We ran optB88-vdW on the (11-20) HfNiSi<sub>4</sub> surface [R-3m] (d<sub>slab</sub> = 5.5 Å) and found that its work function Φ is 4.5 eV.
When the (110) surface of EuO [Fm-3m] (7.0 Å film) is calculated with DFT (PBEsol), the work function Φ is 2.4 eV. When EuO (Fm-3m) is measured, the work function is 1.8 eV.
We ran PBE+D3(BJ) on a 2D sheet of ZrTiSe<sub>4</sub> [P2/m] (1 layer thick) (remark: doubtful) and found that its work function Φ is 5.3 eV.
We ran DFT (PBE) on a 2D sheet of Hf<sub>2</sub>Sn<sub>2</sub>Se<sub>4</sub>Te<sub>3</sub>S (remark: doubtful) and found that its work function Φ is 5.4 eV.